Ga5AlP3Sb3 in Pmm2, No. 25, neutral P vacancy (VP) (site 3 of 3), 24-atom cell, from the pure elements | DFT (r2SCAN) | defect formation energy 3.46 eV
ZrTi2N3 in P-3m1, neutral H interstitial, 48-atom cell, from the pure elements | hybrid DFT (HSE06) (remark: doubtful: it includes the strain energy of another functional's geometry) | defect formation energy 1.79 eV
AgAl5 in P3m1, No. 156, neutral Al vacancy (VAl) (site 2 of 10), 48-atom cell, Al-rich | DFT (PBEsol) | defect formation energy 0.53 eV
Cu6TaVTe8 in P-4m2, No. 115, neutral Ta-on-Te antisite defect (Ta_Te) (next to 3 Cu and 1 Ta), 32-atom cell, from the pure elements | vdW-DF-C09 (remark: doubtful: it includes the strain energy of another functional's geometry) | defect formation energy 5.05 eV
Y2MnCuC in P4/mmm, No. 123, neutral Cu-on-Mn antisite defect (CuMn), 30-atom cell, from the pure elements | DFT (PBEsol) (remark: not the ground state; doubtful) | defect formation energy -0.33 eV
WCl4 in C2/m, neutral W vacancy, 40-atom cell, Cl-rich | rVV10 | defect formation energy -1.77 eV
ordered HfGa0.5Al1.5 in R-3m, No. 166, neutral Hf-on-Ga antisite defect (HfGa), 24-atom cell, from the pure elements | PET-OMat-S (machine-learned potential) | defect formation energy 1.40 eV
Sc6Sn2O in P-3m1, No. 164, neutral Sc-on-Sn antisite defect (ScSn), 27-atom cell, from the pure elements | DFT (PBEsol) | defect formation energy 2.39 eV
Hf2ZnC in R-3m, No. 166, neutral Zn vacancy (VZn), 28-atom cell, from the pure elements | r2SCAN+SOC (remark: doubtful: it includes the strain energy of another functional's geometry) | defect formation energy 1.64 eV
In2AlP3 in C2221, No. 20, neutral Al vacancy (VAl), 24-atom cell, from the pure elements | DFT (LDA) (remark: doubtful: it includes the strain energy of another functional's geometry) | defect formation energy 5.02 eV
CaAu3Al7 in R-3c, No. 167, neutral Ca vacancy (VCa), 44-atom cell, from the pure elements | r2SCAN+D3(BJ) (remark: doubtful: it includes the strain energy of another functional's geometry) | defect formation energy 3.43 eV
Cd2Zn2SeTe3 in Pm, No. 6, neutral Cd-on-Zn antisite defect (CdZn) (next to 1 Se and 3 Te), 32-atom cell, from the pure elements | r2SCAN+D4 | defect formation energy 0.10 eV
MnPd5 in Amm2, No. 38, neutral Pd vacancy (VPd) (site 3 of 3), 36-atom cell, Pd-rich | DFT (PBEsol) | defect formation energy 1.57 eV
Bi2Sb2STe5 in Cm, No. 8, neutral Sb vacancy (VSb) (site 2 of 2), 30-atom cell, from the pure elements | PBEsol+D3 (remark: doubtful: it includes the strain energy of another functional's geometry) | defect formation energy 2.42 eV
Mn2FePt2Ni7 in Cmmm, No. 65, neutral Pt vacancy (VPt), 24-atom cell, from the pure elements | DFT (r2SCAN) | defect formation energy 2.79 eV
Mg5Rh6Sn in C2/m, No. 12, neutral Rh vacancy (VRh) (next to 6 Mg and 2 Sn), 36-atom cell, from the pure elements | DFT (r2SCAN) | defect formation energy 1.24 eV